Hf2TiO6 (001) (P4_2/mnm, #136), 18.7-Å-thick slab
functional: HSE06 hybrid DFT
surface energy: 2.07 J/m²

CaRhGe2 (C2/m, #12), Va_Rh[0], 32-atom simulation cell
functional: HISS
density of states within about 0.4 eV of the Fermi level: 0.347 states/eV per atom

magnesium iodide (MgI2) (P3m1, #156), atomically thin sheet, layer number N = 1
functional: r2SCAN+D3(BJ)+SOC
ionization energy: 6.38 eV

Nb2BAs (11-20) (P6_3/mmc, #194), 5.0-Å-thick slab
functional: HSE06 hybrid DFT
work function: 4.23 eV

In3NAsSb (010) (Cm, #8), 6.1-Å-thick slab
functional: r2SCAN+SOC
remark: doubtful: it includes the strain energy of another functional's geometry
surface energy: 0.54 J/m²

Mo2P3 (P-6m2, #187), As_P (6-fold site), 1 of 21 replaced
functional: DFT (PBEsol)
density of states within about 0.4 eV of the Fermi level: 0.222 states/eV per atom

magnesium indium selenide (MgIn2Se4) (I-42m, #121), S_Se, S doping level: 3.12%
functional: HSE06 hybrid DFT
lattice constant a: 5.814 Å
lattice constant c: 11.93 Å
mean distance from the doped site to its 3 nearest neighbours: 2.484 Å
change in volume per atom: -0.335 %

Ba2MgF6 (100) (I4/mmm, #139), 8.0-Å-thick slab
functional: HSE06 hybrid DFT
electron affinity: 1.12 eV